{"formula": "HfSeH₂", "sg": "R-3m", "case": "Vac_{H} (q = 0) center (10-fold site), 32-atom cell, μi = μi(pure element)", "xc": "r²SCAN+D3(BJ)", "formation enthalpy [eV]": 0.74}
{"formula": "MnCu₂Ga (110)", "sg": "Fm-3m", "case": "6.2-Å-thick slab", "xc": "HSE06", "remark": "doubtful: it includes the strain energy of another functional's geometry", "surface formation energy [J m⁻²]": 1.19}
{"formula": "ordered PtCoSi₀.₅Ge₀.₅", "sg": "P4mm", "xc": "r2SCAN", "average DOS within approximately ±0.4 eV of the Fermi level [states/eV per atom]": 0.555, "spin polarization P close to the Fermi level [%]": -66.84, "highest spin moment of any atom [μ_B]": 1.010}
{"formula": "MgCu₂In (110)", "sg": "Fm-3m", "case": "4.4-Å-thick slab", "xc": "r2SCAN", "remark": "doubtful", "average DOS within approximately ±0.2 eV of the Fermi level [states/eV per atom]": 0.282}
{"formula": "Bi4STe2Se3", "sg": "Cm", "xc": "r²SCANh", "remark": "doubtful: it includes the strain energy of another functional's geometry", "E_mix (ref. Bi₄STe₅ and Bi₄SSe₅, both Cm) [meV atom⁻¹]": 12.56}
{"formula": "TaH₂ (tantalum dihydride)", "case": "(111)-oriented slab, around 10 Å in thickness", "xc": "HSE12", "work function φ [eV]": 4.04}
{"formula": "Rb₂MgFeH₆", "sg": "P-3m1", "xc": "HSE06", "lattice constant a [Å]": 6.015, "lattice parameter c [Å]": 4.783, "density [g/cm^3]": 2.849, "average distance from each atom to its closest neighbor [Å]": 1.929, "shortest nearest-neighbor distance [Å]": 1.651}
{"formula": "Sc3MnS4", "sg": "Pm-3m", "xc": "PET-OMat-S (machine-learned potential)", "θD^el [K]": 427.2}
{"formula": "CuAsSe₂", "sg": "Pnma", "lab value": "CuAsSe2 (phase not stated): formation enthalpy -0.191 eV/atom (298 K, EMF)", "xc": "optB86b-vdW", "remark": "doubtful: it includes the strain energy of another functional's geometry", "formation energy per atom [eV per atom]": -0.09}
{"formula": "ordered K₀.₅Na₀.₅SrBr₃", "sg": "R3", "case": "Vac_{Br} (q = 0) center (site 2 of 2), 30-atom simulation cell", "xc": "HSE06", "average outward breathing displacement of the defect's nearest neighbours [Å]": -0.117, "greatest distance moved by any host atom [Å]": 0.265}
{"formula": "ordered ZnS₀.₄Te₀.₆", "sg": "I-4m2", "xc": "r²SCAN+rVV10", "calculated energy band gap [eV]": 1.68}
{"formula": "Sc₄SbBi₃", "sg": "P2/c", "xc": "PET-MAD-S 1.6 (machine-learned potential)", "formation energy per atom [eV per atom]": -0.92}
{"formula": "Zr₃Ni", "sg": "Cmcm", "xc": "SevenNet-0 (machine-learned potential)", "remark": "without LO-TO splitting", "maximum zone-center phonon frequency (no LO-TO splitting) [cm-1]": 175}
{"formula": "FeCoNi₃ (100)", "sg": "I4mm", "case": "6.1-Å-thick slab", "xc": "r2SCAN", "surface formation energy [J m⁻²]": 2.52}
{"formula": "O'3-sodium nickel oxide (100)", "sg": "C2/m", "case": "5.0-Å-thick slab", "xc": "PBEsol", "electron affinity [eV]": 6.24}
{"formula": "ordered Hf₀.₅Zr₀.₅S₁.₅Te₀.₅", "sg": "P-3m1", "case": "Vac_{Zr} (q = 0) center, 36-atom simulation cell", "xc": "rev-vdW-DF2", "average DOS within approximately ±0.4 eV of the Fermi level [states/eV per atom]": 0.183}